We ran r2SCAN molecular dynamics on the recoil ejection of HfF from the surface of amorphous HfO2 with 6.7 OH per nm², then modified (OH replaced by F: 1.7 per nm²) (kick along the outward normal to the group HfF as a whole, which has 5 Hf-O bonds to the surface and whose Hf lies 3.22 Å below the highest atom, 1.19 nm² cell at 0 K, one trajectory after a recoil of 17.91 eV, the departing fragment being the kicked atoms with any ligands that hung on them, less any that have broken away) (remark: may be off, as the trajectory didn't conserve energy well; a learned potential made the glass) and found that its kinetic energy of the departing fragment along the normal (at 133.3 fs) is 2.53 eV, its kinetic energy of the departing fragment along the normal (at 164.43 fs) is 2.28 eV, its kinetic energy of the departing fragment along the normal (at 198.84 fs) is 1.92 eV, its kinetic energy of the departing fragment along the normal (at 236.04 fs) is 1.66 eV, its kinetic energy of the departing fragment along the normal (at 272.04 fs) is 2.17 eV and its kinetic energy of the departing fragment along the normal (at 305.04 fs) is 2.49 eV.
When the recoil ejection of InCl from the surface of rearranged form of amorphous InGaZnO4 with OH, then modified (added HCl: 0.9 per nm²) (kick along the outward normal to the group InCl as a whole, which has 5 In-O bonds to the surface and whose In lies 1.94 Å below the highest atom, 1.16 nm² cell at 0 K, one trajectory after a recoil of 10.08 eV, the departing fragment being the kicked atoms with any ligands that hung on them, less any that have broken away) is calculated with r2SCAN molecular dynamics (remark: may be off, as the trajectory didn't conserve energy well; a learned potential made the glass), the kinetic energy of the departing fragment along the normal (at 176.8 fs) is 0.66 eV, the kinetic energy of the departing fragment along the normal (at 233.8 fs) is 0.66 eV, the kinetic energy of the departing fragment along the normal (at 285.92 fs) is 0.80 eV and the kinetic energy of the departing fragment along the normal (at 342.76 fs) is 0.60 eV.
When the recoil ejection of Al(OH) from the surface of rearranged amorphous Al2O3 with OH (kick along the outward normal to the group Al(OH) as a whole, which has 3 Al-O bonds to the surface and whose Al lies 1.63 Å below the highest atom, 1.11 nm² cell at 0 K, one trajectory after a recoil of 17.14 eV, the departing fragment being the kicked atoms with any ligands that hung on them, less any that have broken away) is calculated with r2SCAN molecular dynamics (remark: a learned potential made the glass), the kinetic energy of the departing fragment along the normal (at 6.26 fs) is 15.28 eV, the kinetic energy of the departing fragment along the normal (at 12.77 fs) is 12.20 eV, the kinetic energy of the departing fragment along the normal (at 19.71 fs) is 9.04 eV, the kinetic energy of the departing fragment along the normal (at 28.73 fs) is 5.65 eV, the kinetic energy of the departing fragment along the normal (at 40.56 fs) is 2.50 eV and the kinetic energy of the departing fragment along the normal (at 58.51 fs) is 1.63 eV.